Formula	Space group	Case	Theory	Result	lab value
Na6SbBi	P-6m2	-	PBE+D3(BJ)	modulus of rigidity (Hill average) 13.72 GPa; Hill Young's modulus E_H 33.77 GPa; C11 45.85 GPa; C12 14.34 GPa; C13 3.89 GPa	-
ZrTa2	Fd-3m	-	r²SCAN	electronic DOS in a window of about ±0.2 eV centered on the Fermi energy 2.122 states/eV per atom	-
WMoSe4	P-3m1	-1.5% isotropic strain within the (0001) plane	rev-vdW-DF2	V/N 20 Å^3/atom	-
bcc elemental iron	-	-	GGA-PBEsol	electronic DOS in a window of about ±0.2 eV centered on the Fermi energy 0.964 states/eV per atom; Fermi velocity averaged over the Fermi surface 3.993 10⁵ m/s; DOS spin polarization near E_F 47.03 %; max. atomic spin moment m_s 2.204 Bohr magnetons	ordered moment = 2.18 μB (for Fe, spin moment, 3d plus 4s, neutron diffraction)